compound; symmetry; functional; elastic Debye temperature [K]
AlB2-type B2Y; #191; PBEsol; 800.7
IrCu; P-6m2; PBE; 325.8
AlCdInO4; #160; PBEsol; 368.3
Ca2OSe; #123; PBEsol; 432.6